DD-r2SCAN predicts that Rh on Hf's site in monoclinic HfO2 (P21/c) (net spin 0 μB at charge -3 and 1 μB at charge -4, in a metastable form at charge -3) (remark: a lower electronic state was found; one charge is never the lowest (negative U); the host also self-traps holes; such values missed their lab check) has a vertical PL energy, valence band hole captured by the defect at q = -4 of 3.71 eV.